Calculated properties

crystal	case	theory	remark	shortest Se-N distance (center to ligand) [Å]	longest Se-N distance (center to ligand) [Å]	N-Se-N angle [degrees]
gaseous Se(NH2)(NEt2)⁺	doublet, cation of: amido(diethylamido)selenium	ωB97X-D3(BJ)	the ion is at best metastable	1.783	1.791	100